Cd3SSeTe (Cc) by LDA (remark: doubtful: it includes the strain energy of another functional's geometry) => enthalpy of formation -0.49 eV atom⁻¹
theta-Al2O3 by r2SCAN => enthalpy of formation -3.35 eV atom⁻¹; vs measured: Al2O3 (phase not stated): formation enthalpy -1676 kJ/mol (298.15 K)